First-principles data

[LAK on r2SCAN geometries] amorphous In2O3, O atom (bonded to 3 In; 3.06 Å from the defect) at an O vacancy (charge +2; the missing O was bonded to 3 In; nearest metals In at 2.3 Å, In at 2.3 Å, In at 2.6 Å, In at 3.0 Å and In at 3.5 Å) (remark: such values missed their lab check; a learned potential made the glass; includes a lasting rearrangement of the glass): ¹⁷O quadrupolar coupling constant C_Q = 2.94 MHz
[LAK on r2SCAN geometries] non-crystalline In-Zn oxide of metal composition In:Zn = 2:1, O atom (bonded to 3 In and 1 Zn; 2.75 Å from the defect) at an O vacancy holding one H (charge +1; as H on metal; the missing O was bonded to 3 In and 1 Zn; nearest metals In at 2.1 Å, Zn at 2.4 Å, In at 2.6 Å, In at 2.7 Å and In at 3.0 Å) (remark: such values missed their lab check; a learned potential made the glass; includes a lasting rearrangement of the glass): ¹⁷O quadrupolar coupling constant C_Q = 0.59 MHz
[LAK on r2SCAN geometries] amorphous InGaZnO4 cooled from the melt at 270 K/ps, O atom (bonded to 3 In and 1 Ga; 3.49 Å from the defect) at an O vacancy with one H 3.0 Å away (charge -1; as H on metal; the missing O was bonded to 1 In, 1 Ga and 1 Zn; the metals nearest to the vacant site are Zn at 1.6 Å, In at 2.0 Å, Ga at 2.5 Å, Zn at 3.1 Å and Zn at 3.5 Å) (remark: such values missed their lab check; a learned potential made the glass; it may ionize in a larger cell; metals trap two of the electrons, and in HSE06 such forms are almost never as stable as charge +1; includes a lasting rearrangement of the glass): ¹⁷O quadrupolar coupling constant C_Q = 3.12 MHz
[LAK on r2SCAN geometries] amorphous In-Ga-Zn oxide (In:Ga:Zn = 1:4:1), O atom (bonded to 1 In, 2 Ga and 1 Zn; 3.08 Å from the defect) at interstitial H (charge +1; as a hydroxyl; nearest metals Ga at 2.2 Å, Zn at 2.4 Å, Ga at 2.7 Å, In at 2.8 Å and In at 2.9 Å) (remark: such values missed their lab check; a learned potential made the glass): ¹⁷O quadrupolar coupling constant C_Q = -1.44 MHz
[LAK on r2SCAN geometries] a-In–Ga–Zn–O with cation ratio In:Ga:Zn = 1:1:2, O atom (bonded to 1 In, 1 Ga and 2 Zn; 2.74 Å from the defect) at an O vacancy holding one H (charge -1; as H on metal; the missing O was bonded to 2 In and 2 Zn; nearest metals Zn at 1.7 Å, Zn at 2.0 Å, In at 2.1 Å, In at 2.1 Å and In at 3.1 Å) (remark: such values missed their lab check; a learned potential made the glass; it may ionize in a larger cell; metals trap two of the electrons, and in HSE06 such forms are almost never as stable as charge +1): ¹⁷O quadrupolar coupling constant C_Q = -3.30 MHz
[r2SCAN meta-GGA] amorphous In-Ga-Zn oxide (In:Ga:Zn = 2:1:3), O atom (bonded to 1 In and 3 Zn; 3.43 Å from the defect) at an O vacancy (charge 0; the missing O was bonded to 2 In and 2 Zn; nearest metals In at 1.6 Å, Zn at 1.8 Å, In at 2.3 Å, Zn at 2.5 Å and Zn at 3.4 Å) (remark: such values missed their lab check; a learned potential made the glass): ¹⁷O quadrupolar coupling constant C_Q = 1.57 MHz, η (EFG) = 0.70
[LAK on r2SCAN geometries] non-crystalline Ga-Zn oxide of metal composition Ga:Zn = 2:1, O atom (bonded to 3 Ga at 1.87 to 2.01 Å), defect-free, quenched sample 6 (remark: such values missed their lab check; a learned potential made the glass): ¹⁷O quadrupolar coupling constant C_Q = 4.87 MHz
[r2SCAN meta-GGA] a-In–Ga–Zn–O with cation ratio In:Ga:Zn = 2:3:1, O atom (bonded to 3 Ga; 3.17 Å from the defect) at interstitial H (charge +1; as a hydroxyl; nearest metals Ga at 2.6 Å, Ga at 2.6 Å, In at 2.7 Å, Zn at 2.8 Å and Ga at 2.8 Å) (remark: such values missed their lab check; a learned potential made the glass; includes a lasting rearrangement of the glass): ¹⁷O quadrupolar coupling constant C_Q = 5.48 MHz, η (EFG) = 0.25
[r2SCAN meta-GGA] a-In–Ga–Zn–O with cation ratio In:Ga:Zn = 10:1:1, O atom (neighbours Zn at 1.95 Å (which has 4 O), In at 2.18 Å (5 O), In at 2.20 Å (4 O), In at 2.20 Å (5 O); 2.47 Å from the defect) at interstitial H (charge -1; as H on metal; nearest metals In at 1.9 Å, In at 2.0 Å, Zn at 2.5 Å, In at 3.0 Å and In at 3.6 Å) (remark: such values missed their lab check; a learned potential made the glass; usually not the lowest form at this charge): ¹⁷O quadrupolar coupling constant C_Q = -0.89 MHz, η (EFG) = 0.87
[r2SCAN meta-GGA] non-crystalline In-Ga oxide of metal composition In:Ga = 1:1, O atom (of a hydroxyl; neighbours Ga at 1.92 Å (which has 4 O), In at 2.17 Å (5 O); H at 0.974 Å; 0.97 Å from the defect) at interstitial H (charge -1; as a hydroxyl; nearest metals Ga at 2.4 Å, In at 2.7 Å, In at 2.8 Å, Ga at 3.0 Å and Ga at 3.1 Å) (remark: such values missed their lab check; a learned potential made the glass; it may ionize in a larger cell; metals trap two of the electrons, and in HSE06 such forms are almost never as stable as charge +1; the sign means little, as η is near 1): ¹⁷O quadrupolar coupling constant C_Q = -6.85 MHz, η (EFG) = 0.85
[LAK on r2SCAN geometries] a-In–Ga–Zn–O with cation ratio In:Ga:Zn = 5:1:3, O atom (bonded to 2 In and 2 Zn; 3.25 Å from the defect) at an O vacancy holding one H (charge +1; as H on metal; the missing O was bonded to 1 In, 1 Ga and 1 Zn; nearest metals Ga at 1.7 Å, Zn at 1.8 Å, In at 2.3 Å, Zn at 3.4 Å and In at 3.5 Å) (remark: such values missed their lab check; a learned potential made the glass): ¹⁷O quadrupolar coupling constant C_Q = -1.42 MHz
[r2SCAN meta-GGA] non-crystalline In-Ga oxide of metal composition In:Ga = 1:2, O atom (bonded to 3 Ga; 3.65 Å from the defect) at interstitial H (charge -1; as a hydroxyl; nearest metals Ga at 2.5 Å, Ga at 2.6 Å, In at 2.7 Å, In at 3.2 Å and Ga at 3.2 Å) (remark: such values missed their lab check; a learned potential made the glass; metals trap two of the electrons, and in HSE06 such forms are almost never as stable as charge +1): ¹⁷O quadrupolar coupling constant C_Q = 4.84 MHz, η (EFG) = 0.69
[HSE06 on r2SCAN geometries] amorphous Ga2O3, O atom (bonded to 3 Ga; 3.21 Å from the defect) at an O vacancy (charge +2; the missing O was bonded to 2 Ga; nearest metals Ga at 2.5 Å, Ga at 2.9 Å, Ga at 3.2 Å, Ga at 3.4 Å and Ga at 3.6 Å) (remark: such values missed their lab check; a learned potential made the glass; includes a lasting rearrangement of the glass): ¹⁷O quadrupolar coupling constant C_Q = 4.34 MHz
[LAK on r2SCAN geometries] non-crystalline In-Ga oxide of metal composition In:Ga = 1:5, O atom (bonded to 3 Ga at 1.85 to 2.02 Å), defect-free, quenched sample 8 (remark: such values missed their lab check; a learned potential made the glass): ¹⁷O quadrupolar coupling constant C_Q = 6.49 MHz
[LAK on r2SCAN geometries] non-crystalline Ga-Zn oxide of metal composition Ga:Zn = 5:1, O atom (bonded to 3 Ga; 2.18 Å from the defect) at an O vacancy holding one H (charge +1; as H on metal; the missing O was bonded to 3 Ga; nearest metals Ga at 1.6 Å, Ga at 1.9 Å, Ga at 2.3 Å, Ga at 3.2 Å and Ga at 3.6 Å) (remark: such values missed their lab check; a learned potential made the glass; includes a lasting rearrangement of the glass): ¹⁷O quadrupolar coupling constant C_Q = 5.13 MHz
[r2SCAN meta-GGA] non-crystalline In-Ga oxide of metal composition In:Ga = 2:1, O atom (bonded to 4 In; 3.56 Å from the defect) at an O vacancy (charge +2; the missing O was bonded to 2 In and 1 Ga; nearest metals Ga at 2.0 Å, In at 2.0 Å, In at 2.5 Å, In at 3.4 Å and In at 3.4 Å) (remark: such values missed their lab check; a learned potential made the glass): ¹⁷O quadrupolar coupling constant C_Q = -2.76 MHz, η (EFG) = 0.86
[HSE06 on r2SCAN geometries] a-In–Ga–Zn–O with cation ratio In:Ga:Zn = 2:1:1, O atom (of a hydroxyl; neighbours Zn at 2.07 Å (which has 4 O), Zn at 2.07 Å (4 O), In at 2.45 Å (4 O); H at 0.971 Å; 0.97 Å from the defect) at interstitial H (charge -1; as a hydroxyl; nearest metals Zn at 2.4 Å, Zn at 2.4 Å, Ga at 2.8 Å, In at 2.9 Å and Ga at 3.0 Å) (remark: such values missed their lab check; a learned potential made the glass; it may ionize in a larger cell; metals trap two of the electrons, and in HSE06 such forms are almost never as stable as charge +1): ¹⁷O quadrupolar coupling constant C_Q = -6.09 MHz, η (EFG) = 0.84
[r2SCAN meta-GGA] a-In–Ga–Zn–O with cation ratio In:Ga:Zn = 3:1:2, O atom (bonded to 3 In and 1 Zn; 2.79 Å from the defect) at an O vacancy holding two H (charge 0; as two H on metals; the missing O was bonded to 4 In; nearest metals In at 2.1 Å, In at 2.2 Å, In at 2.5 Å, In at 2.5 Å and Ga at 3.6 Å) (remark: such values missed their lab check; a learned potential made the glass): ¹⁷O quadrupolar coupling constant C_Q = 3.48 MHz, η (EFG) = 0.77
[LAK on r2SCAN geometries] non-crystalline In-Zn oxide of metal composition In:Zn = 1:1, O atom (neighbours Zn at 1.93 Å (which has 4 O), In at 2.03 Å (4 O), Zn at 2.05 Å (5 O), Zn at 2.08 Å (4 O); 2.42 Å from the defect) at an O vacancy (charge +2; the missing O was bonded to 2 In and 2 Zn; nearest metals In at 2.4 Å, In at 2.7 Å, Zn at 2.7 Å, Zn at 2.7 Å and Zn at 2.7 Å) (remark: such values missed their lab check; a learned potential made the glass): ¹⁷O quadrupolar coupling constant C_Q = 2.31 MHz, η (EFG) = 0.88
[r2SCAN meta-GGA] non-crystalline Ga-Zn oxide of metal composition Ga:Zn = 1:2, O atom (bonded to 1 Ga and 2 Zn; 1.71 Å from the defect) at interstitial H (charge -1; as a hydroxyl; nearest metals Zn at 2.4 Å, Zn at 2.4 Å, Zn at 2.4 Å, Zn at 2.7 Å and Ga at 2.9 Å) (remark: such values missed their lab check; a learned potential made the glass; it may ionize in a larger cell; metals trap two of the electrons, and in HSE06 such forms are almost never as stable as charge +1; includes a lasting rearrangement of the glass): ¹⁷O quadrupolar coupling constant C_Q = 3.18 MHz, η (EFG) = 0.35
[HSE06 on r2SCAN geometries] a-In–Ga–Zn–O with cation ratio In:Ga:Zn = 2:1:2, O atom (bonded to 1 Ga and 2 Zn; 3.97 Å from the defect) at interstitial H (charge -1; as a hydroxyl; nearest metals Zn at 2.5 Å, In at 2.8 Å, In at 3.0 Å, In at 3.1 Å and Zn at 3.2 Å) (remark: such values missed their lab check; a learned potential made the glass; metals trap two of the electrons, and in HSE06 such forms are almost never as stable as charge +1): ¹⁷O quadrupolar coupling constant C_Q = 4.50 MHz
[HSE06 on r2SCAN geometries] a-In–Ga–Zn–O with cation ratio In:Ga:Zn = 1:3:2, O atom (of a hydroxyl; neighbours Ga at 2.02 Å (which has 3 O), Zn at 2.03 Å (5 O), Ga at 2.12 Å (5 O); H at 0.997 Å; 1.0 Å from the defect) at interstitial H (charge -1; as a hydroxyl; nearest metals Ga at 2.5 Å, Zn at 2.5 Å, Zn at 2.6 Å, Ga at 2.7 Å and In at 2.9 Å) (remark: such values missed their lab check; a learned potential made the glass; metals trap two of the electrons, and in HSE06 such forms are almost never as stable as charge +1; includes a lasting rearrangement of the glass): ¹⁷O quadrupolar coupling constant C_Q = -4.31 MHz, η (EFG) = 0.19
[LAK on r2SCAN geometries] amorphous In-Ga-Zn oxide (In:Ga:Zn = 1:1:4), O atom (bonded to 2 Ga and 1 Zn at 1.84 to 2.00 Å), defect-free, quenched sample 5 (remark: such values missed their lab check; a learned potential made the glass): ¹⁷O quadrupolar coupling constant C_Q = 4.10 MHz
[LAK on r2SCAN geometries] a-In–Ga–Zn–O with cation ratio In:Ga:Zn = 3:1:1, O atom (bonded to 4 In at 2.14 to 2.41 Å), defect-free, quenched sample 6 (remark: such values missed their lab check; a learned potential made the glass): ¹⁷O quadrupolar coupling constant C_Q = 3.25 MHz